First-principles data

Mn$_3$Ga in Pm-3n by GGA-PBEsol (remark: not the ground state; doubtful) -> net magnetic moment μ 0.26 μB per atom [measured: Mn3Ga (D022, I4/mmm): saturation moment per atom 0.26 μB]
Sn2Ta2TiSe10 in P3m1 by rev-vdW-DF2 (remark: doubtful) -> c-axis length 30.73 Å
CdZnW2O8 in P2 by GGA-PBEsol -> volume per atom 11.7 Å^3/atom
ThPt$_2$ in Fd-3m by MACE-MPA-0 (machine-learned potential) -> Hill-averaged shear modulus G$_H$ 39.98 GPa, VRH Young's modulus 111.4 GPa, elastic stiffness c11 208.6 GPa, elastic stiffness c12 154.7 GPa, elastic stiffness c44 52.05 GPa, Poisson's ratio (Voigt–Reuss–Hill average) 0.393
CsCl-type potassium iodide, (110) biaxial strain, ε = +2.4% by HSE06@PBE -> theoretical band-gap energy 4.20 eV [measured: unstrained KI (Fm-3m): band gap 6.3 eV]
CdZnSSe in R3m, +0.5% biaxial strain in the (0001) plane by PET-OMat-S (machine-learned potential) -> softest optical mode frequency at q = 0 (negative if unstable) 48.27 1/cm
Hg$_2$Ge$_2$N$_3$Cl$_3$ in R3 by GGA-PBEsol -> formation energy per atom 0.00 eV per atom
B2 AlIr in Pm-3m by GGA-PBEsol -> mass density 13.57 g/cm³, mean nearest-neighbour (NN) spacing 2.592 Å, lattice parameter along the a axis 2.993 Å, average of the 8 shortest interatomic distances from the Ir site 2.592 Å [measured: density 13.709 g/cm³ (X-ray), a = 2.985 Å (B2)]